First-principles data

Task: estimate the r2SCAN result for a calcium-for-aluminum substitution adjacent to a silicon-for-aluminum substitution (Ca_Al–Si_Al) in AlN (charge 0, atom: Si with 4 N at 1.71 to 1.79 Å, part of the defect).
Answer: Bader charge of Si (ground state) 3.02 e

Q: What does r²SCAN on r²SCAN+rVV10 geometries give for a Si atom (bonded to C and 3 Cl) of intact adsorbed SiMeCl3 on 0.25 ML O(hcp)/Ru(0001)-(2×2) (coverage 0.99 per nm²) (remark: at best metastable, as a reacted form is lower)?
A: The Bader charge of Si (ground state) is 2.83 e, the Bader charge of Si (with the core hole, counting its charge) is 1.93 e and the adsorbate's gain of Bader electrons with the core hole (which overstates the charge transfer) is 0.61.